DFT results

Q: What does WC give for ordered In$_{0.75}$Al$_{0.125}$Ga$_{0.125}$P$_{0.25}$Sb$_{0.75}$ in Imm2?
A: The energy of mixing from In3GaPSb3 and In3AlPSb3 in the Amm2 structure is 0.279 meV/atom.